Q: What does DFT-r2SCAN give for TaFeIrZn (space group F-43m)?
A: The log moment slope with log volume is 2.13 and the hydrostatic bulk modulus is 201 GPa.

Task: estimate the r2SCAN+rVV10 shifted to the HSE06 gap result for Ba2SmInTe5 (space group Cmc21).
Answer: refractive index at long wavelengths 2.77, electronic permittivity 7.69, refractive index at 589 nm 3.14, birefringence at long wavelengths 0.133, birefringence at 589 nm 0.284 and onset of direct absorption at 1 per μm 1.50 eV

Q: What does DFT-r2SCAN give for Ca5Mg2Zn2Ga (space group P4/mbm)?
A: The plasma frequency is 3.55 eV, the rms Fermi velocity is 4.44 ×10⁵ m/s, the resistivity times mean free path is 20.2 ×10⁻¹⁶ Ω m², the lowest plasma frequency is 3.12 eV, the highest plasma frequency is 4.29 eV and the resistivity times mean free path along best axis is 14.8 ×10⁻¹⁶ Ω m².

Q: What does DFT-r2SCAN give for Ti4O (space group Pmmm)?
A: The states at the Fermi level per eV per atom of its element (Ti 3d) is 0.75 and the states at the Fermi level per eV per atom of its element (O 2p) is 0.037.

Task: estimate the DFT-r2SCAN result for Na2VPN4 (space group I-4).
Answer: mean Bader basin volume (Na) 8.9 Å³, mean Bader basin volume (V) 8.0 Å³, mean Bader basin volume (P) 3.6 Å³ and mean Bader basin volume (N) 17.4 Å³

Q: What does r2SCAN+rVV10 give for C18H34MnN4O14 (space group P-1)?
A: The nearest neighbours (Mn–O) is 2.10 Å.

Q: What does DFT-r2SCAN give for Sr2Pt3AuGe4 (space group P-4m2)?
A: The electrons per atom (filled shells, Ge 4p) is 3.0 and the band centre from the Fermi level (filled shells, Ge 4p) is -3.53 eV.

Task: estimate the DFT-r2SCAN result for Ti5Mn4Ga (space group P4/mmm).
Answer: formation energy -0.22 eV/atom

Q: What does r2SCAN+U give for Ac2NiCoO6 (space group R-3)?
A: The mean Bader charge (Ni) is 1.38 e, the mean Bader charge (Co) is 1.63 e, the mean Bader charge (Ac) is 2.29 e and the mean Bader charge (O) is -1.27 e.

Task: estimate the DFT-r2SCAN result for Sr2Rh3PdGa4 (space group P-4m2).
Answer: volume 19.1 Å³/atom

Task: estimate the DFT-r2SCAN result for La7Mg (space group Fm-3m) (remark: metallic, and in good metals electrons carry most of the heat).
Answer: bulk over shear modulus 1.49, longitudinal sound speed 2.89 km/s, transverse sound speed 1.72 km/s, mean sound speed 1.90 km/s, Debye temperature 173 K and minimum lattice thermal conductivity 0.33 W/(m K)

Q: What does r2SCAN+rVV10 give for CsK2TeF (space group P4/mmm)?
A: The electron density of states mass is 0.34 m_e, the effective density of conduction states at 300 K is 4.9e+18 per cm³, the distance to the next conduction band is 0.31 eV, the hole mass is 1.1 m_e, the hole density of states mass is 2.5 m_e and the effective density of valence states at 300 K is 9.7e+19 per cm³.

Q: What does DFT-r2SCAN give for D03 Fe3Ga (space group Fm-3m)?
A: The permittivity at 633 nm (ε1) is -3.2 and the permittivity at 633 nm (ε2) is 20.

Q: What does DFT-r2SCAN give for Sc4Zr3TaN8 (space group R-3m)?
A: The states at Fermi level with spin-orbit coupling is 0.26 per eV per atom and the cohesive energy with spin-orbit coupling is 6.91 eV/atom.

Task: estimate the DFT-r2SCAN result for Rb3AcNp2O9 (space group P-3m1).
Answer: net magnetic moment 0.00 μB/atom

Q: What does DFT-r2SCAN give for Ba2Fe2OSe2F2 (space group I4/mmm)?
A: The field gradient Vzz (Ba) is -1.78 ×10²¹ V/m², the field gradient's asymmetry (Ba) is 0.04, the quadrupole coupling size (Ba) is 10.2 MHz, the highest NQR line (Ba) is 5.09 MHz, the field gradient Vzz (Fe) is 10.3 ×10²¹ V/m² and the field gradient's asymmetry (Fe) is 0.05.

Q: What does DFT-r2SCAN give for Cs3OsF7 (space group P4/mbm)?
A: The electron mass (in the ab plane) is 42 m_e and the electron mass (along c) is 9.4 m_e.

Q: What does r2SCAN+rVV10 shifted to the HSE06 gap give for K2Se5S4 (space group P1)?
A: The refractive index at long wavelengths is 2.52, the electronic permittivity is 6.35, the refractive index at 589 nm is 2.96, the birefringence at long wavelengths is 0.567, the birefringence at 589 nm is 0.633 and the onset of direct absorption at 1 per μm is 1.89 eV.

Task: estimate the r2SCAN+rVV10 result for C16H19NO4 (space group P21).
Answer: computed band gap 3.00 eV

Task: estimate the DFT-r2SCAN result for PdPt4Zn2 (space group R-3m).
Answer: states at Fermi level with spin-orbit coupling 0.56 per eV per atom

Task: estimate the DFT-r2SCAN result for Ho2Al (space group Pnma).
Answer: states at the Fermi level 0.73 per eV per atom

Task: estimate the DFT-r2SCAN result for WRu3 (space group P63/mmc).
Answer: colour CIELAB (L*) 83, colour CIELAB (a*) 0.00, colour CIELAB (b*) 0.00 and colour CIELAB (C*) 0.00

Q: What does r2SCAN+rVV10 give for InBr2Cl (space group Cm)?
A: The computed least direct gap is 3.25 eV.

Q: What does r2SCAN+rVV10 give for CuPdTe3 (space group P21/m)?
A: The electrons per atom (filled shells, Cu 3d) is 9.7, the band centre from the Fermi level (filled shells, Cu 3d) is -2.91 eV, the electrons per atom (filled shells, Pd 4d) is 9.1, the band centre from the Fermi level (filled shells, Pd 4d) is -3.71 eV, the electrons per atom (filled shells, Te 5s) is 1.9 and the band centre from the Fermi level (filled shells, Te 5s) is -11.66 eV.

Task: estimate the DFT-r2SCAN result for LaMg2Ag2 (space group I4/mmm).
Answer: elastic constant (C11) 60.7 GPa, elastic constant (C12) 53.2 GPa, elastic constant (C13) 49.4 GPa, elastic constant (C33) 83.2 GPa, elastic constant (C44) 23.2 GPa and elastic constant (C66) 18.9 GPa

Q: What does r2SCAN+rVV10 give for BaZrSe2S (space group P4/mmm)?
A: The energy above hull is 75 meV/atom, the cohesive energy is 5.29 eV/atom and the density is 5.04 g/cm³.

Q: What does DFT-r2SCAN give for ZnCr2Se2S2 (space group F-43m)?
A: The distance to the next valence band of its spin is 0.00 eV.

Task: estimate the DFT-r2SCAN result for NbRhZn (space group P63/mmc).
Answer: mean Bader charge (Nb) 1.03 e, mean Bader charge (Rh) -1.01 e and mean Bader charge (Zn) -0.02 e

Q: What does DFT-r2SCAN give for Pd9Cu3B5 (space group P-62m)?
A: The colour CIELAB (L*) is 80, the colour CIELAB (a*) is 0.00, the colour CIELAB (b*) is 7 and the colour CIELAB (C*) is 7.

Task: estimate the DFT-r2SCAN result for pyrochlore samarium dititanate.
Answer: mean Bader basin volume (Sm) 14.8 Å³, mean Bader basin volume (Ti) 6.9 Å³ and mean Bader basin volume (O) 12.9 Å³

Q: What does DFT-r2SCAN give for Nb21S8 (space group I4/m)?
A: The electrons per atom (filled shells, Nb 4d) is 4.3, the band centre from the Fermi level (filled shells, Nb 4d) is -2.42 eV, the electrons per atom (filled shells, S 3p) is 4.3 and the band centre from the Fermi level (filled shells, S 3p) is -6.58 eV.

Q: What does DFT-r2SCAN give for Ba2Pd5In4 (space group Fmmm)?
A: The elastic constant (C44) is 19.9 GPa, the elastic constant (C55) is 40.7 GPa and the elastic constant (C66) is 19.3 GPa.